With r2SCAN+rVV10, we obtain for the reaction Ge-O + HBr → Ge-Br + H-O of one molecule with one Ge-O bond in glassy GeO2 (post-reaction structure for a 1.75 Å scissile bond chosen as representative, where the attacked germanium had 4 O ligands and the leaving oxygen bound 2 Ge at 135° to the bond) (remark: a learned potential made the glass; the attacked bond doesn't fully break) a distance between the attacked Ge and the leaving O of 2.17 Å, an internuclear distance r between the attacked germanium and the bromine of the attacking molecule of 2.34 Å, a distance of the transferred hydrogen atom from the molecule's bromine atom of 3.84 Å and an O···H distance (leaving atom to transferred atom) of 0.98 Å.